{"compound": "Ba1 S1 Se1", "space_group": "Cc", "method": "optB88-vdW", "remark": "doubtful", "orientationally averaged effective hole mass (harmonic average) [m0]": 1.449}
{"compound": "Na2AgBi3ZrS8", "space_group": "C2/m", "method": "mBEEF", "orientationally averaged effective hole mass (harmonic average) [m0]": 0.358}
{"compound": "Ba2 Cl2 P1 Tl1", "space_group": "P-6m2", "method": "GLLB-SC", "remark": "doubtful", "orientationally averaged effective hole mass (harmonic average) [m0]": 6.371}
{"compound": "Sn3Ge3N8", "space_group": "Imm2", "method": "HSE06", "orientationally averaged effective hole mass (harmonic average) [m0]": 0.744, "arithmetic mean of the Voigt and Reuss shear moduli [GPa]": 130.0, "Young's modulus (Voigt–Reuss–Hill average) [GPa]": 325.3, "ν (Hill average)": 0.251, "empirical Vickers hardness estimate [GPa]": 19.63, "longitudinal sound velocity vl (polycrystalline) [km s⁻¹]": 7.417}